DFT results

DFT-PBEsol predicts that Ba2Cd2Cu4ZnHg (C222) has a mean atomic volume of 21.5 A^3/atom.
DFT-PBEsol gives InNi2IrB (P4/mmm, no. 123) a bulk resistivity at room temperature of 43.8 micro-ohm cm.
DFT-HSE06 predicts that Ga2AsN (P-4m2, no. 115) (remark: doubtful: it includes the strain energy of another functional's geometry) has a mixing energy relative to GaAs and GaN in the F-43m structure of 355.0 meV/atom.
DFT (LDA) predicts that SnCa3Se4 (Pm-3m, no. 221) has an arithmetic mean of the Voigt and Reuss shear moduli of 33.31 GPa, a Hill-averaged Young's modulus of 83.70 GPa, an ω_max(Γ) of the simulation cell of 197.0 cm^-1, a ν_H of 0.257, a polycrystalline longitudinal elastic wave velocity v_l of 4.691 km s⁻¹ and a v_t (polycrystal) of 2.684 km s⁻¹.